DFT results

Crystal	Case	Functional	Remark	Result
polar orthorhombic (Pca21) HfO2 with uncompensated vacancies on 3.12% of the O sites	clamped to the polar phase's (001) plane at -2% biaxial strain, in its own lowest orientation, Hf32O62 cell	r²SCAN+rVV10	not checked against measurements	min(apc, bpc, cpc) 4.915 Å; intermediate pseudocubic lattice constant 5.126 Å; largest pseudocubic lattice parameter 5.242 Å
In-Ga-Zn oxide (amorphous, 1:2:1 metal atomic ratio)	Ga atom (bonded to 4 O; 2.60 Å from the defect) at an O vacancy with one H 3.3 Å away (charge -1; as H on metal; the missing O was bonded to 2 Ga and 1 Zn; the metals nearest to the vacant site are In at 1.5 Å, Ga at 1.8 Å, Zn at 2.1 Å, In at 3.2 Å and Ga at 3.3 Å)	DFT-r2SCAN	not checked against measurements; a learned potential made the glass; metals trap two of the electrons, and in HSE06 such forms are almost never as stable as charge +1; without the cell's charged background, about 0.2 eV higher per unit of positive charge; with the core hole its sign may differ	Ga 1s binding energy shift without final-state effects, relative to the Ga average in the defect-free film -0.17 eV; initial-state Ga 1s core-level binding energy shift relative to the same atom in the defect-free structure 0.02 eV